Relaxed structures from a DFT study of Co on Ga's site at the threading screw (c-type) dislocation in GaN (P63mc)

They can include metastable forms and reference structures, such as a clean host or a free molecule. Learned potentials proposed many of the starting structures, and made any amorphous part.

The defect in the dipole's cell (CoGa335N336, charge -1, net moment 1 μB), relaxed in r2SCAN:
672
Lattice="17.5781 -19.2567 2.5678 20.6375 19.2567 -2.5087 0 0 10.3674" pbc="T T T"
N 15.372 13.297 -1.354
N 16.963 10.535 -1.321
N 23.311 10.56 -1.305
N 24.892 13.329 -1.288
N 20.136 10.552 -1.234
N 18.538 13.314 -1.163
N 21.716 13.324 -1.147
N 23.286 16.093 -0.977
Ga 13.751 8.697 -0.903
Ga 26.525 8.72 -0.904
N 20.106 16.085 -0.92
Ga 15.343 11.454 -0.775
Ga 15.349 5.948 -0.654
Ga 24.936 5.97 -0.708
Ga 16.943 8.703 -0.674
Ga 23.334 8.721 -0.677
Ga 24.924 11.473 -0.734
Ga 20.139 8.715 -0.597
Ga 18.532 11.461 -0.602
Ga 21.729 11.469 -0.591
Ga 18.549 5.961 -0.513
Ga 21.745 5.969 -0.528
Ga 16.925 14.211 -0.537
Ga 23.316 14.221 -0.5
Ga 23.354 3.225 -0.382
Ga 20.119 14.214 -0.438
Ga 16.964 3.21 -0.332
Ga 20.161 3.218 -0.295
N 4.245 3.239 -0.24
Ga 18.502 16.959 -0.204
Ga 21.693 16.965 -0.205
Ga 12.202 0.462 0.021
Ga 15.395 0.466 -0.012
Ga 18.589 0.468 -0.008
Ga 21.781 0.476 -0.016
N 32.825 3.26 0.016
N 7.493 3.228 0.067
N 9.264 0.387 0.239
Ga 2.626 2.288 0.245
Ga 23.404 -2.265 0.358
Ga 5.824 2.286 0.363
Ga 34.443 2.277 0.407
N 28.258 -3.217 0.522
Ga 13.83 -2.283 0.479
N 9.052 5.949 0.51
N 31.227 5.976 0.46
Ga 26.596 -2.257 0.591
N 29.579 3.23 0.594
Ga 31.271 2.283 0.691
N 10.62 8.704 0.707
N 29.653 8.736 0.721
N 29.791 -5.97 0.837
Ga 24.989 -5.017 0.779
N 8.948 -3.145 0.778
N 10.74 3.213 0.814
Ga 32.872 5.032 0.85
N 7.428 -5.924 0.918
Ga 12.244 -5.023 0.905
Ga 10.635 -2.244 0.938
Ga 9.05 2.385 0.879
Ga 7.392 5.031 0.881
N 28.059 5.974 0.895
N 12.223 5.944 0.979
Ga 10.649 -7.772 1.135
Ga 26.568 -7.785 1.09
N 13.793 8.699 1.053
N 26.482 8.736 1.051
Ga 28.15 -5.01 1.215
N 31.372 -3.192 1.231
N 24.902 5.958 1.246
Ga 8.986 7.779 1.158
N 15.384 11.452 1.179
N 24.896 11.498 1.221
N 5.81 -3.163 1.322
N 26.494 3.179 1.26
Ga 29.705 5.024 1.284
N 15.375 5.921 1.303
N 16.963 8.692 1.281
N 23.312 8.723 1.277
Ga 9.061 -4.985 1.361
N 13.805 3.137 1.44
Ga 10.583 5.024 1.397
N 18.555 5.934 1.442
N 21.734 5.946 1.426
N 20.138 8.707 1.357
N 18.549 11.466 1.353
N 21.721 11.481 1.363
N 16.968 14.227 1.418
Ga 7.476 -7.773 1.491
Ga 29.738 -7.795 1.467
Ga 12.164 7.787 1.547
Ga 28.112 7.802 1.524
N 20.13 14.236 1.516
N 23.303 14.253 1.456
N 34.509 -3.172 1.566
Ga 29.75 -2.177 1.583
N 29.644 -0.224 1.609
N 28.268 0.354 1.577
N 16.979 3.165 1.625
N 23.344 3.178 1.575
Ga 31.318 -5.044 1.729
N 7.162 -0.369 1.671
Ga 28.142 2.289 1.723
N 20.163 3.177 1.661
Ga 13.753 10.54 1.667
Ga 26.52 10.565 1.708
Ga 5.873 -5.032 1.787
N 4.16 -0.39 1.818
Ga 26.532 5.047 1.767
Ga 15.347 7.784 1.848
Ga 24.931 7.807 1.828
N 18.538 16.992 1.751
N 21.706 17.001 1.75
Ga 7.393 -2.252 1.894
N 1.015 -0.409 1.875
N 32.86 -0.391 1.942
N 15.421 0.395 1.944
N 18.601 0.416 1.948
N 21.794 0.42 1.942
N 25.006 0.402 1.881
Ga 13.755 5.028 1.872
Ga 16.943 10.533 1.909
Ga 23.331 10.559 1.924
Ga 15.352 13.273 1.877
Ga 24.924 13.318 1.94
N 36.053 -0.41 1.958
N 12.256 0.291 1.976
Ga 18.545 7.792 1.999
Ga 21.74 7.802 1.992
Ga 20.136 10.547 1.995
Ga 12.233 2.22 2.056
Ga 16.955 5.041 2.095
Ga 20.153 5.048 2.149
Ga 23.347 5.052 2.053
Ga 18.532 13.29 2.066
Ga 21.726 13.303 2.081
Ga 4.242 -2.28 2.198
N 20.216 -2.328 2.247
Ga 32.89 -2.295 2.215
Ga 24.965 2.302 2.218
N 2.614 2.35 2.202
N 15.396 -16.025 2.325
N 18.606 -16.024 2.265
N 17.022 -2.336 2.271
N 23.422 -2.328 2.317
Ga 8.805 0.344 2.315
Ga 15.388 2.288 2.314
N 5.802 2.379 2.312
Ga 20.117 16.043 2.307
Ga 23.314 16.057 2.25
N 13.84 -2.36 2.431
Ga 18.575 2.298 2.384
Ga 21.768 2.304 2.365
N 34.426 2.338 2.37
N 17 -13.288 2.51
N 20.21 -13.286 2.519
N 18.617 -5.071 2.479
N 21.817 -5.064 2.526
N 18.608 -10.549 2.609
N 17.012 -7.811 2.628
N 20.214 -7.807 2.616
N 15.421 -5.079 2.581
N 26.656 -2.359 2.567
Ga 2.592 0.461 2.604
Ga 5.713 0.473 2.594
N 13.794 -13.277 2.654
N 23.424 -13.29 2.699
N 15.404 -10.548 2.684
N 21.815 -10.547 2.688
N 25.016 -5.054 2.735
Ga 17.017 -0.453 2.691
Ga 20.202 -0.445 2.683
Ga 23.402 -0.433 2.688
Ga 26.616 -0.447 2.652
Ga 34.448 0.437 2.732
Ga 31.244 0.496 2.677
Ga 37.639 0.451 2.692
N 31.195 2.424 2.668
Ga 17.005 -16.974 2.821
N 13.813 -7.813 2.792
N 23.416 -7.802 2.757
Ga 13.852 -0.458 2.751
N 8.963 2.271 2.835
N 7.421 5.059 2.834
N 32.842 5.076 2.807
N 12.198 -10.533 2.904
N 25.018 -10.549 2.924
N 12.233 -5.088 2.858
N 10.681 -2.419 2.898
N 26.608 -7.79 3.047
Ga 18.625 -3.2 2.968
Ga 21.815 -3.188 2.998
Ga 4.196 3.211 2.986
Ga 15.41 -14.226 3.133
Ga 18.602 -14.223 3.069
N 10.608 -7.768 3.093
Ga 15.449 -3.209 3.062
Ga 10.72 -0.533 3.108
N 9.031 7.765 3.117
Ga 21.79 -14.221 3.156
Ga 17.013 -11.472 3.24
Ga 20.2 -11.466 3.245
Ga 17.031 -5.96 3.2
Ga 20.214 -5.95 3.177
N 28.22 -5.035 3.173
Ga 25.017 -3.164 3.168
Ga 32.844 3.187 3.249
N 29.631 5.049 3.245
Ga 15.43 -8.719 3.34
Ga 18.615 -8.712 3.256
Ga 21.8 -8.706 3.324
Ga 23.399 -5.94 3.306
N 9.008 -4.989 3.323
Ga 7.375 3.178 3.279
Ga 13.826 -11.467 3.385
Ga 23.385 -11.466 3.409
N 7.43 -7.751 3.449
N 29.785 -7.795 3.425
Ga 13.854 -5.973 3.38
Ga 12.304 -3.239 3.363
N 10.627 4.971 3.36
Ga 24.98 -8.706 3.543
N 12.204 7.752 3.506
N 28.066 7.804 3.481
Ga 12.237 -8.704 3.565
Ga 26.571 -5.934 3.615
N 29.936 -2.297 3.581
N 13.787 10.529 3.623
Ga 10.646 -11.467 3.669
Ga 10.654 -5.933 3.723
N 31.399 -5.059 3.684
N 5.84 -4.979 3.745
Ga 28.241 -3.185 3.721
N 27.931 2.336 3.668
N 26.451 5.066 3.724
Ga 8.979 5.925 3.734
Ga 31.285 5.945 3.686
N 26.485 10.569 3.664
Ga 29.653 3.205 3.824
N 13.798 4.986 3.83
N 15.376 7.764 3.804
N 24.891 7.811 3.783
N 15.366 13.307 3.831
Ga 9.061 -8.695 3.893
Ga 28.15 -8.711 3.884
N 7.426 -2.171 3.853
N 21.723 7.796 3.946
Ga 10.572 8.7 3.934
Ga 29.701 8.719 3.949
N 16.959 10.539 3.863
N 20.133 10.556 3.95
N 23.308 10.567 3.879
N 24.89 13.331 3.896
Ga 9.077 -3.165 3.982
N 12.243 2.178 4.001
Ga 10.566 3.138 4.006
N 16.969 5.012 4.05
N 23.305 5.039 4.008
N 18.551 7.782 3.952
N 18.533 13.319 4.022
N 21.713 13.328 4.037
Ga 29.743 -5.962 4.068
Ga 7.475 -5.93 4.145
N 20.14 5.027 4.103
Ga 28.109 5.97 4.123
N 32.98 -2.268 4.171
N 4.249 -2.233 4.154
N 24.873 2.278 4.173
Ga 12.156 5.932 4.206
N 23.283 16.095 4.208
N 15.387 2.247 4.268
N 18.563 2.264 4.339
N 21.73 2.272 4.32
Ga 13.749 8.701 4.28
Ga 26.521 8.727 4.28
N 20.101 16.088 4.264
Ga 15.339 11.46 4.409
Ga 24.922 11.476 4.45
Ga 31.354 -3.262 4.453
Ga 5.891 -3.176 4.546
N 5.845 0.534 4.527
Ga 26.493 3.279 4.505
Ga 15.347 5.95 4.529
Ga 24.92 5.993 4.478
Ga 16.94 8.707 4.51
Ga 23.328 8.729 4.508
Ga 29.857 -0.603 4.637
N 16.983 -0.49 4.647
N 20.165 -0.483 4.638
N 23.32 -0.481 4.643
N 26.402 -0.488 4.611
N 2.64 0.5 4.558
N 31.42 0.492 4.643
N 37.671 0.49 4.646
Ga 20.135 8.718 4.587
Ga 18.529 11.465 4.583
Ga 21.726 11.472 4.594
N 13.78 -0.507 4.707
N 34.511 0.486 4.687
Ga 27.966 0.607 4.67
Ga 13.747 3.2 4.662
Ga 18.545 5.964 4.671
Ga 21.737 5.975 4.656
Ga 16.919 14.218 4.651
Ga 20.116 14.217 4.746
Ga 23.314 14.223 4.685
N 16.997 -16.918 4.779
Ga 34.51 -3.227 4.795
Ga 23.334 3.237 4.801
N 18.604 -3.226 4.924
Ga 7.504 -0.403 4.909
N 4.245 3.239 4.944
Ga 16.96 3.212 4.851
Ga 20.152 3.222 4.889
N 18.601 -14.176 5.024
N 15.397 -3.23 5.019
N 21.809 -3.224 4.954
Ga 18.494 16.962 4.982
Ga 21.69 16.966 4.98
N 15.399 -14.183 5.089
N 21.799 -14.168 5.11
N 20.215 -5.964 5.131
N 25.019 -3.22 5.127
Ga 1.05 -0.461 5.103
Ga 4.252 -0.45 5.051
N 10.466 -0.405 5.091
Ga 24.901 0.505 5.116
N 17.004 -11.444 5.194
N 20.208 -11.439 5.198
N 18.611 -8.704 5.21
N 17.008 -5.966 5.154
Ga 32.921 -0.497 5.152
Ga 36.085 -0.475 5.187
Ga 12.2 0.462 5.205
Ga 15.391 0.467 5.172
Ga 18.578 0.469 5.176
Ga 21.752 0.48 5.17
N 32.817 3.215 5.207
N 13.802 -11.443 5.341
N 15.405 -8.704 5.294
N 21.816 -8.705 5.279
N 13.798 -5.961 5.337
N 23.423 -5.965 5.263
N 12.169 -3.204 5.327
N 7.493 3.228 5.251
N 23.411 -11.45 5.363
N 9.263 0.387 5.423
Ga 2.627 2.287 5.429
Ga 15.398 -16.064 5.549
Ga 18.591 -16.053 5.493
N 12.199 -8.698 5.522
N 25.017 -8.72 5.5
Ga 17.013 -2.283 5.5
Ga 20.203 -2.278 5.474
Ga 23.391 -2.263 5.54
Ga 5.824 2.286 5.547
N 10.607 -11.456 5.627
N 26.619 -5.963 5.572
Ga 34.454 2.263 5.595
N 31.228 5.961 5.644
Ga 17.004 -13.306 5.739
Ga 20.189 -13.297 5.747
N 10.591 -5.931 5.683
Ga 18.615 -5.034 5.708
N 28.25 -3.191 5.676
Ga 13.829 -2.283 5.663
N 9.052 5.948 5.694
Ga 18.605 -10.546 5.839
N 9.019 -8.694 5.85
N 28.197 -8.73 5.841
Ga 20.206 -7.787 5.845
Ga 15.429 -5.038 5.811
Ga 21.803 -5.028 5.754
Ga 26.573 -2.241 5.762
N 29.597 3.178 5.774
Ga 13.822 -13.306 5.884
Ga 23.374 -13.303 5.925
Ga 15.42 -10.549 5.914
Ga 21.792 -10.543 5.917
Ga 17.019 -7.792 5.859
Ga 31.276 2.192 5.852
N 10.62 8.704 5.891
N 29.655 8.73 5.906
Ga 13.832 -7.791 6.022
Ga 23.392 -7.785 5.985
N 29.784 -5.958 6.023
Ga 24.983 -5.014 5.963
N 8.947 -3.144 5.962
N 10.74 3.213 5.997
Ga 32.865 5.005 6.034
Ga 12.236 -10.545 6.131
N 7.427 -5.922 6.102
Ga 12.244 -5.022 6.089
Ga 10.634 -2.243 6.122
Ga 9.05 2.385 6.062
Ga 7.392 5.031 6.064
N 28.068 5.957 6.079
Ga 24.978 -10.553 6.151
N 12.223 5.944 6.163
N 13.792 8.701 6.236
N 26.486 8.729 6.236
Ga 10.649 -7.77 6.319
Ga 26.567 -7.782 6.273
Ga 8.986 7.779 6.342
Ga 28.14 -4.996 6.388
N 31.343 -3.163 6.405
N 24.909 5.951 6.434
N 15.381 11.459 6.363
N 24.897 11.496 6.405
Ga 9.061 -4.984 6.545
N 5.809 -3.162 6.506
N 26.512 3.162 6.462
Ga 29.712 4.991 6.46
N 15.375 5.922 6.487
N 16.962 8.694 6.465
N 20.138 8.709 6.541
N 23.314 8.721 6.462
N 18.547 11.47 6.537
N 21.721 11.481 6.547
N 13.805 3.137 6.623
Ga 10.584 5.024 6.581
N 18.555 5.935 6.626
N 21.735 5.946 6.611
N 16.96 14.238 6.604
N 23.302 14.252 6.64
Ga 7.476 -7.771 6.676
Ga 29.735 -7.787 6.652
N 29.565 -0.311 6.739
Ga 12.164 7.788 6.731
Ga 28.116 7.79 6.707
N 20.128 14.239 6.7
N 34.495 -3.164 6.754
N 28.217 0.297 6.769
N 16.979 3.165 6.809
N 20.163 3.177 6.846
N 23.344 3.176 6.759
Ga 31.313 -5.029 6.909
Ga 29.687 -2.256 6.853
N 7.161 -0.369 6.855
Ga 28.158 2.239 6.92
Ga 13.752 10.542 6.851
Ga 26.521 10.561 6.891
N 18.531 16.997 6.936
N 21.703 17.001 6.934
Ga 5.872 -5.031 6.971
N 4.157 -0.39 7.002
Ga 26.541 5.037 6.957
Ga 15.347 7.785 7.032
Ga 24.934 7.803 7.013
Ga 7.392 -2.252 7.078
N 1.009 -0.408 7.059
N 32.793 -0.371 7.125
N 36.036 -0.409 7.145
N 15.42 0.394 7.128
N 18.599 0.416 7.133
N 21.789 0.42 7.128
N 24.999 0.396 7.08
Ga 13.755 5.028 7.056
Ga 16.941 10.537 7.092
Ga 23.331 10.558 7.108
Ga 15.344 13.283 7.06
Ga 24.924 13.317 7.123
N 12.255 0.291 7.161
Ga 12.233 2.22 7.24
Ga 23.348 5.05 7.238
Ga 18.544 7.793 7.182
Ga 21.74 7.802 7.176
Ga 20.134 10.549 7.179
Ga 18.527 13.296 7.249
Ga 16.955 5.041 7.279
Ga 20.153 5.049 7.333
Ga 21.724 13.304 7.265
N 18.606 -16.024 7.449
Ga 4.24 -2.279 7.382
N 20.212 -2.328 7.431
Ga 32.87 -2.276 7.4
Ga 24.964 2.298 7.404
N 2.613 2.35 7.386
Ga 23.312 16.057 7.433
N 15.396 -16.029 7.506
N 17.02 -2.337 7.455
N 23.411 -2.33 7.499
Ga 8.804 0.344 7.499
Ga 15.388 2.288 7.498
N 5.801 2.379 7.496
Ga 20.111 16.046 7.491
N 13.839 -2.36 7.615
Ga 18.575 2.298 7.569
Ga 21.769 2.304 7.551
N 34.425 2.336 7.553
N 16.998 -13.29 7.694
N 20.209 -13.286 7.702
N 18.615 -5.072 7.663
N 21.813 -5.066 7.709
N 26.631 -2.37 7.739
N 13.787 -13.292 7.841
N 18.606 -10.55 7.793
N 17.01 -7.813 7.812
N 20.213 -7.809 7.799
N 15.42 -5.08 7.764
Ga 2.589 0.461 7.788
Ga 5.711 0.473 7.778
N 31.187 2.333 7.822
N 23.424 -13.291 7.883
N 15.401 -10.553 7.868
N 21.814 -10.548 7.872
N 23.413 -7.805 7.94
N 25.008 -5.059 7.918
Ga 13.852 -0.459 7.935
Ga 17.016 -0.453 7.876
Ga 26.623 -0.458 7.85
Ga 20.2 -0.446 7.868
Ga 23.4 -0.437 7.875
Ga 34.41 0.436 7.91
Ga 37.628 0.451 7.876
Ga 17.008 -16.975 8.005
N 13.811 -7.815 7.976
N 12.232 -5.09 8.042
Ga 31.103 0.401 8.021
N 8.963 2.271 8.018
N 7.421 5.058 8.018
N 32.833 5.051 7.987
N 25.016 -10.552 8.107
N 12.197 -10.538 8.088
N 10.68 -2.42 8.082
N 26.604 -7.797 8.229
Ga 15.448 -3.21 8.246
Ga 18.622 -3.201 8.152
Ga 21.81 -3.19 8.182
Ga 4.195 3.211 8.17
Ga 15.41 -14.231 8.318
Ga 18.601 -14.223 8.253
Ga 21.79 -14.221 8.339
N 10.608 -7.77 8.277
N 28.202 -5.043 8.349
Ga 25.004 -3.17 8.35
Ga 10.719 -0.534 8.292
N 9.031 7.763 8.3
Ga 17.012 -11.474 8.424
Ga 20.199 -11.467 8.428
Ga 18.613 -8.714 8.44
Ga 17.03 -5.961 8.384
Ga 20.212 -5.952 8.361
Ga 32.821 3.15 8.422
N 29.639 5.024 8.421
Ga 15.428 -8.723 8.524
Ga 21.798 -8.708 8.508
Ga 23.394 -5.944 8.491
N 9.008 -4.99 8.507
Ga 12.304 -3.24 8.546
Ga 7.375 3.178 8.463
N 10.628 4.97 8.543
Ga 13.822 -11.476 8.57
Ga 23.384 -11.468 8.592
N 7.431 -7.754 8.633
N 29.784 -7.792 8.609
Ga 13.854 -5.975 8.564
Ga 12.236 -8.709 8.749
Ga 24.977 -8.709 8.727
N 12.205 7.75 8.689
N 28.07 7.79 8.664
Ga 26.563 -5.944 8.798
N 29.855 -2.318 8.773
N 13.79 10.523 8.807
N 26.487 10.563 8.847
Ga 10.646 -11.478 8.853
Ga 10.654 -5.935 8.907
N 5.841 -4.98 8.929
N 31.391 -5.043 8.863
Ga 28.192 -3.204 8.935
N 28.001 2.219 8.881
N 26.474 5.024 8.91
Ga 8.979 5.924 8.918
Ga 31.285 5.935 8.867
N 7.426 -2.172 9.037
Ga 29.672 3.181 9.005
N 13.799 4.985 9.014
N 15.378 7.762 8.988
N 24.899 7.795 8.968
Ga 9.061 -8.7 9.076
Ga 28.15 -8.711 9.067
N 18.554 7.779 9.136
N 21.727 7.791 9.129
Ga 10.572 8.697 9.118
Ga 29.701 8.714 9.132
Ga 29.738 -5.956 9.247
Ga 9.077 -3.166 9.166
N 12.245 2.178 9.186
Ga 10.567 3.137 9.19
N 16.971 5.01 9.234
N 23.314 5.028 9.192
Ga 7.475 -5.932 9.328
N 4.248 -2.234 9.338
N 20.146 5.023 9.287
Ga 28.117 5.955 9.308
N 32.956 -2.239 9.356
N 24.896 2.261 9.354
Ga 12.156 5.93 9.39
N 15.389 2.247 9.452
N 18.569 2.263 9.523
N 21.743 2.269 9.505
Ga 31.326 -3.244 9.642
Ga 5.89 -3.177 9.729
N 2.638 0.5 9.741
N 5.845 0.534 9.71
Ga 26.54 3.219 9.677
N 16.99 -0.489 9.831
N 20.183 -0.482 9.823
N 23.366 -0.482 9.83
N 26.524 -0.496 9.813
N 37.666 0.492 9.83
Ga 13.749 3.199 9.845
Co 30.091 -0.775 9.878
N 13.783 -0.507 9.891
Ga 28.198 0.461 9.901
N 34.498 0.498 9.864
N 16.994 -16.919 9.962
Ga 34.492 -3.21 9.977
N 31.387 0.637 9.985
N 18.608 -3.226 10.108
N 21.817 -3.222 10.139
Ga 7.504 -0.404 10.092
N 18.599 -14.177 10.208
N 15.399 -3.23 10.203
Ga 4.251 -0.45 10.235
N 15.397 -14.186 10.273
N 21.798 -14.168 10.293
N 17.009 -5.967 10.338
N 20.217 -5.964 10.315
N 25.033 -3.221 10.313
Ga 1.046 -0.46 10.286
N 10.466 -0.405 10.274
Ga 32.886 -0.445 10.344
Ga 24.975 0.489 10.284
N 17.003 -11.445 10.378
N 20.207 -11.44 10.382
N 18.611 -8.704 10.394
N 23.425 -5.965 10.448
Ga 36.073 -0.467 10.365
N 13.799 -11.451 10.525
N 23.41 -11.451 10.547
N 15.404 -8.707 10.478
N 21.817 -8.705 10.462
N 13.798 -5.962 10.521
N 12.17 -3.204 10.51
Ga 15.393 -16.068 10.735
Ga 18.589 -16.053 10.677
N 12.199 -8.701 10.706
N 25.017 -8.722 10.684
Ga 17.016 -2.283 10.684
Ga 20.209 -2.278 10.658
N 10.607 -11.464 10.81
N 26.623 -5.97 10.757
Ga 17.001 -13.307 10.923
Ga 20.188 -13.298 10.931
N 10.591 -5.933 10.867
Ga 18.616 -5.034 10.892
Ga 21.806 -5.027 10.938
Ga 18.604 -10.546 11.023
N 9.019 -8.699 11.033
N 28.198 -8.734 11.025
Ga 17.018 -7.793 11.042
Ga 20.206 -7.787 11.029
Ga 15.429 -5.038 10.994
Ga 13.813 -13.319 11.065
Ga 23.374 -13.303 11.109
Ga 15.417 -10.553 11.097
Ga 21.792 -10.543 11.101
Ga 13.832 -7.793 11.206
Ga 23.393 -7.785 11.169
Ga 24.978 -10.555 11.335
Ga 12.235 -10.55 11.314
